First-principles data

* fluorinated monoclinic HfO2(001), with 7.6 bridging F per nm², surface Hf atom (bonded to 4 O and 2 F, and to Cl of the adsorbate; 0.9 Å below the adsorbate-free surface's top heavy atom) beside reacted HCl (split into Cl (on Hf) and H (on O)), coverage 0.95 per nm²: r2SCAN+rVV10 (remark: one of several forms of this termination; the surface is metastable, as it has a lower form; other products may be lower) shortest bond length Hf-O 2.03 Å, longest bond length Hf-O 2.30 Å, shortest bond length Hf-F 2.08 Å, longest bond length Hf-F 2.10 Å, bond length Hf-Cl (to the adsorbate) 2.44 Å
* non-crystalline Al$_{2}$O$_{3}$ carrying 7.2 OH per nm² of surface, Hf atom (bonded to 4 O, and to 3 O of the surface) of intact adsorbed Hf(OEt)4, θ = 0.45 nm⁻²: r2SCAN+rVV10 (remark: one small patch, and a learned potential made the glass; the surface is metastable, as it has a lower form; a bond of the surface opens) shortest bond length Hf-O 1.97 Å, longest bond length Hf-O 2.24 Å, shortest bond length Hf-O (to the surface) 2.32 Å, longest bond length Hf-O (to the surface) 2.49 Å, height above the adsorbate-free surface's top heavy atom 0.4 Å